{"formula": "orthorhombic TiTaW6", "sg": "Pmmm, No. 47", "case": "+1.6% biaxial strain in (001), no Poisson relaxation", "xc": "AM05", "density of states within about 0.2 eV of the Fermi energy [states/eV per atom]": 0.545}
{"formula": "trigonal VSnSSe3", "sg": "P3m1, No. 156", "xc": "MACE-MPA-0 (machine-learned potential)", "remark": "doubtful: it includes the strain energy of another functional's geometry", "formation energy from the elements [eV/atom]": -0.45}
{"formula": "monoclinic TiSi2O6", "sg": "C2, No. 5", "case": "+1% (100) biaxial strain", "xc": "DFT (PBEsol)", "V/N [Å3/atom]": 15.0}
{"formula": "MnCoNi2", "sg": "Pmmm", "xc": "PET-OMat-S (machine-learned potential)", "formation energy from the elements [eV/atom]": -0.02}